DFT results

Formula, Symmetry, Functional, Remark, Energy of mixing from PbCaTi2O6 and PbCaZr2O6 in the I-42m structure [meV/atom]
TiZrCaPbO6, I-4, DFT (LDA), doubtful: the cell and its end members may not have kept one structure, 5.233